LDA predicts that AlB2As3 (space group Fmm2, No. 42) has a volume per atom of 20.2 Å^3/atom.
PET-OMAD-S (machine-learned potential) predicts that Zr2CN (space group C2/m, No. 12) has a volume per atom of 12.2 Å^3/atom.
PBE predicts that GaAl2N3 (space group P3m1, No. 156) (-0.75% (10-10) biaxial strain) has a volume per atom of 10.9 Å^3/atom.
PET-OMAD-S (machine-learned potential) gives cubic perovskite SnTiO3 a volume per atom of 11.8 Å^3/atom.
PET-MAD-S 1.6 (machine-learned potential) gives Mg3SSe2 (space group P-3m1, No. 164) a volume per atom of 19.6 Å^3/atom.
PBE gives Sc2Ge2O7 (space group C2/c) a volume per atom of 12.8 Å^3/atom.
PET-OMat-S (machine-learned potential) gives Zn3S2Se (space group Cc) (-1.6% uniaxial strain along [100]) a volume per atom of 21.1 Å^3/atom.
SevenNet-l3i5 (machine-learned potential) predicts that ordered AgAsSe1.75S0.25 (space group R3m, No. 160) has a volume per atom of 21.8 Å^3/atom.